Calculated properties

We ran optB86b-vdW on the point defect Hg_In (6-fold site) in hexagonal zinc indium sulfide (P-3m1) (1 of 12 replaced) (remark: doubtful: the moment doesn't fit the electron count, so bands are partly filled on this k-mesh) and found that its net spin moment of the cell is 0.556 μB and its largest spin moment on one atom is 0.063 μB.
When Ti2PtS4Se2 (Cm) is calculated with rev-vdW-DF2, the volume is 19.9 Å³ per atom.
When a (1 0 1)-oriented surface of Cu2CoBr4 (I-42m) (d_slab = 4.9 Å) is calculated with r²SCAN+rVV10, the surface energy is 0.24 J/m².
We ran DFT-HSE06 on a neutral Ag-on-Ge antisite in AgCuHgGeSe4 (I-4) (32-atom cell) and found that its computed widest gap near the Fermi level is 0.217 eV and its computed gap between filled and empty levels is 0.000 eV.
We ran DFT (LDA) on the point defect H_i× in MgZr2Ti (P4/mmm) (36-atom cell, μ_i = μ_i(pure element)) (remark: doubtful: it includes the strain energy of another functional's geometry) and found that its defect formation energy is -1.10 eV.
We ran DFT (LDA) on the point defect S_Sb (site 1 of 6) in In3Ga4AsSb6 (Cm) (1 of 18 replaced) (remark: doubtful: it includes the strain energy of another functional's geometry) and found that its substitution energy is -0.84 eV.
We ran DFT-r2SCAN on NiBiAsO5 (P-1) and found that its largest spin moment on one atom is 1.698 μB.
When ordered ZnS0.25Se0.5Te0.25 (Amm2) is calculated with TASK, the mean electron mass is 0.20 electron masses.
We ran DFT-r2SCAN on FePd2Zn (P4/mmm) (remark: doubtful: it includes the strain energy of another functional's geometry) and found that its energy of formation is -0.33 eV per atom.
When a (0 0 1)-oriented surface of Sr2Pt2Al3 (C2/m) (d_slab = 12.9 Å) is calculated with r²SCAN+SOC (remark: doubtful), the density of states within about 0.2 eV of the Fermi level is 0.342 states/eV per atom.
When BaPdAs (P-6m2) is calculated with DFT-HSE06, the computed band gap is 0.00 eV.
We ran r²SCAN+rVV10 on the point defect Mn_Li in lithium niobite (LiNbO2) (5.56% Mn doping) and found that its net spin moment of the cell is 4.025 μB and its largest spin moment on one atom is 4.223 μB.